{"compound": "WAlS4", "space_group": "#14", "method": "PET-OMAD-S (machine-learned potential)", "elastic Debye temperature [K]": 384.4}
{"compound": "MgCdSi2As4", "space_group": "#82", "method": "GGA-PBEsol", "elastic Debye temperature [K]": 303.1}
{"compound": "Ca2LaNbO6", "space_group": "R3", "method": "GGA-PBEsol", "elastic Debye temperature [K]": 441.1}
{"compound": "NaAgAl2S2Te2", "space_group": "#5", "method": "PET-OMAD-S (machine-learned potential)", "elastic Debye temperature [K]": 220.8}